Calculated properties

Q: What does PBEsol ΔSCF on r2SCAN+rVV10 geometries give for an F atom (bonded to C, and to Hf of the surface) of intact adsorbed CF2 on hydroxylated m-HfO2(-111) with terminal and bridging OH coverages of 2.3 and 2.3 nm⁻² (adsorbate coverage of 0.76 per nm²) (remark: not checked against measurements; at best metastable, as a reacted form is lower; a bond of the surface opens)?
A: The F 1s XPS chemical shift referenced to the F atom bonded to C in the free CF2 molecule is -4.60 eV.

Q: What does HSE06 ΔSCF on r2SCAN+rVV10 geometries give for an F atom (in C5HCuF6O2; bonded to C; one of 6 alike) of the adsorbed product of the step O-H* + Cu(hfac)2 → O-Cu(hfac)* + Hhfac on silanol-terminated SiO2 (α-cristobalite, (101) face) with 4.9 single ≡Si–OH sites per nm² (adsorbate coverage of 0.61 per nm²) (remark: not checked against measurements; the product may have lower forms)?
A: The F 1s XPS chemical shift referenced to the F atom bonded to H in the free HF molecule is 0.02 eV.

Q: What does RPBE ΔSCF on r2SCAN+rVV10 geometries give for an F atom (in C5HF6O2; bonded to C; one of 6 alike) of reacted hexafluoroacetylacetone (enol) (split into C5HF6O2 (on Ta) and H (on Ta)) on bare θ-TaN(0001), ending in Ta (adsorbate coverage of 1.12 per nm²) (remark: not checked against measurements; the surface is metastable, as it has a lower form; other products may be lower)?
A: The core-level F 1s binding-energy shift (relative to F bonded to C in gaseous Hhfac, a mean over 6 such atoms, after adding the adsorbate-free surface's work function) is -2.23 eV.

Q: What does HSE06 ΔSCF on r2SCAN geometries give for the F–Ti complex (F_S–Ti_Mo) in molybdenite (MoS2) (P6_3/mmc) (2H polytype, at the measured lattice, charge -1, atom: F with 1 Ti at 2.17 Å, 2 Mo at 2.20 Å and 1 S at 2.77 Å, part of the defect) (remark: such values missed their lab check, which had only other elements)?
A: The F 1s core-level shift with respect to F_S in the -1 charge state is 1.63 eV.

Q: What does PBEsol ΔSCF on r2SCAN+rVV10 geometries give for an F atom (bonded to Ga of the surface; accepting an H bond from O) of reacted HF (split into F (on Ga) and H2O (with OH from the slab, with no bond to the surface)) on hydroxylated β-Ga2O3(010) (5.8 terminal OH/nm², 5.8 bridging OH/nm²) (adsorbate coverage of 0.73 per nm²) (remark: not checked against measurements; other products may be lower)?
A: The F 1s XPS chemical shift referenced to the F atom bonded to H in the free HF molecule is -4.96 eV.

Q: What does PBEsol ΔSCF on r2SCAN+rVV10 geometries give for an F atom (in C5HF6O2; bonded to C; one of 6 alike) of reacted hexafluoroacetylacetone (enol) (split into C5HF6O2 (on Mg) and H (on O)) on bare MgO(100) (coverage 0.71 per nm²) (remark: not checked against measurements; other products may be lower)?
A: The core-level F 1s binding-energy shift relative to F bonded to C in gaseous Hhfac, a mean over 6 such atoms is -1.51 eV.

Q: What does r2SCAN ΔSCF on r2SCAN+rVV10 geometries give for an F atom (bonded to Si of the surface) of reacted NF3 (split into FN (on Ge and Si), F (on Si) and F (on Ge)) on chlorine-passivated Si0.5Ge0.5(100)-2×1 surface (one Cl on each dimer atom) (adsorbate coverage of 0.82 per nm²) (remark: not checked against measurements; one random arrangement of the alloy; other products may be lower)?
A: The F 1s XPS chemical shift referenced to the F atom bonded to N in the free NF3 molecule is -3.24 eV, the F 1s CLS in the initial-state approximation, relative to F bonded to N in isolated NF3 molecules is -0.71 eV and the final-state term of ΔBE(F 1s) vs. gas-phase NF3 (reference F bonded to N) is -2.53 eV.

Task: estimate the PBEsol ΔSCF on r2SCAN+rVV10 geometries result for an F atom (bonded to 3 Pd of the surface; one of 2 alike) of reacted F2 (split into 2 × F (on Pd)) on adsorbate-free Pd (111) facet (adsorbate coverage of 0.95 per nm²) (remark: not checked against measurements; other products may be lower).
Answer: F 1s XPS BE shift (ref. F bonded to F in F2 gas, adsorbate-free surface WF added) -9.30 eV